Calculated properties

WReTe$_{4}$ in P$\bar{6}$m2; rev-vdW-DF2; lattice parameter a 3.600 angstrom; c lattice constant 13.74 angstrom; ρ 9.483 g/cm³; mean nearest-neighbour distance 2.720 angstrom
ScGaN2 in R-3m; optB88-vdW; formation energy from the elements -1.1 eV per atom
T1-phase NaNbO3 in Cmcm; DFT (PBEsol) (remark: doubtful); directional harmonic mean hole mass ⟨1/m$_{h}$*⟩⁻¹ 1.806 m_0
ordered W$_{0.25}$Mo$_{0.75}$Si$_{2}$ in C2/m, +1.6% biaxial strain in the (001) plane; r2SCAN meta-GGA; lattice parameter a 8.583 angstrom; lattice constant b 3.257 angstrom; c lattice constant 12.34 angstrom; ρ 7.016 g/cm³; mean nearest-neighbour distance 2.604 angstrom; shortest Si nearest-neighbour distance 2.598 angstrom
Ga2PAs in R3m, R3m order with 38% unlike pairs; PET-MAD-S 1.6 (machine-learned potential); formation energy from the elements -0.5 eV per atom
MnCoPd$_{2}$ in Pmmm, +2.4% biaxial strain in the (100) plane, other dimensions held; DFT (PBE); mean nearest-neighbour distance 2.730 angstrom; shortest Mn nearest-neighbour distance 2.760 angstrom; distance from Mn to its farthest first-shell neighbor 2.798 angstrom
AgRu in Ama2; DFT (PBEsol); electronic density of states near the Fermi level (within about 0.4 eV) 1.111 states/eV per atom; energy relative to the P$\bar{6}$m2 ordering 2.596 meV/atom
ordered Sn$_{0.25}$Si$_{0.25}$Ge$_{0.5}$O$_{2}$ in P$\bar{1}$, +0.5% biaxial strain in the (001) plane; BLYP; mean atomic volume 10 Å^3/atom